## interstitial nitrogen beneath the stepped Rh(211) surface, 1.4 N/nm², most stable site at depth ≤ 2.15 Å
rev-vdW-DF2 results
largest atomic displacement in the host lattice: 0.83 Å
elastic energy of the host crystal: 1.32 eV